{"compound": "MnAuAg", "space_group": "I4mm", "system": "(100) surface, 8.3 Å film", "method": "HSEsol", "net moment [μB per atom]": 1.5}
{"compound": "HfRh6SiP3", "space_group": "P-6", "system": "point defect C_P, dopant: C, 16.7%", "method": "r2SCAN", "lattice constant a [Å]": 6.902, "lattice constant c [Å]": 3.674, "mean distance from the doped site to its 4 nearest neighbours [Å]": 2.073, "change in volume per atom [%]": -1.652}
{"compound": "Zr3GeO8", "space_group": "I-42m", "system": "point defect Cd_Ge, substituted fraction x = 1/4", "method": "TASK", "net spin moment of the cell [μB]": 2.001, "largest spin moment on one atom [μB]": 0.248}
{"compound": "VPtS4", "space_group": "C2/m", "system": "neutral S vacancy (next to 2 Pt and 1 V), 36-atom cell", "method": "PBEsol+DMFT", "largest lasting moment of a d shell in the paramagnet [μB]": 1.007, "largest instantaneous moment of a d shell [μB]": 2.014}
{"compound": "VWO5", "space_group": "P4/n", "method": "PBEsol", "volume [Å³ per atom]": 14}
{"compound": "La9In3N2", "space_group": "P-3m1", "system": "S substituting for N, 1 in 4", "method": "r2SCAN+D4", "density of states within about 0.4 eV of the Fermi level [states/eV per atom]": 0.819}
{"compound": "In3AlGaSbAs4", "space_group": "Cm", "method": "MACE-MPA-0+D3(BJ) (machine-learned potential)", "volume [Å³ per atom]": 27}
{"compound": "LaRhP", "space_group": "I41md", "system": "point defect Ba_La, substituted fraction x = 1/10", "method": "r2SCAN", "density of states within about 0.4 eV of the Fermi level [states/eV per atom]": 0.552}